- ordered ZnSe0.5Te0.5 (P3m1): Stillinger-Weber (force field) (remark: without LO-TO splitting) top zone-centre optical mode 314 cm-1
- Nb3MoS8 (Pmm2): r2SCAN+rVV10 (remark: doubtful) electronic DOS in a window of about ±0.4 eV centered on the Fermi energy 0.544 states/eV per atom
- WCrCN (I-4m2), at 4 GPa: PBEsol volume per atom 9.3 Å^3/atom
- K6TiCrO7 (Pc): PBE+U highest spin moment of any atom 1.950 μB
- Mn4P (Pm-3m): PBEsol (remark: not the ground state) electronic DOS in a window of about ±0.2 eV centered on the Fermi energy 0.934 states/eV per atom, spin polarisation near the Fermi level -2.40 %, highest spin moment of any atom 3.910 μB
- BiInSb2Te6 (Cm): PBE+D3(BJ) volume per atom 31.7 Å^3/atom
- LiCo3O6 (C2/m), +2% (001) biaxial strain: r2SCAN magnetic moment 0.20 Bohr magnetons per atom
- ordered CdSn0.5Ge0.5O3 (R3): SevenNet-0 (machine-learned potential) arithmetic mean of the Voigt and Reuss shear moduli 40.41 GPa, VRH Young's modulus 110.3 GPa, stiffness matrix element C11 245.7 GPa, stiffness matrix element C12 130.5 GPa, stiffness matrix element C13 84.39 GPa, stiffness matrix element C33 170.4 GPa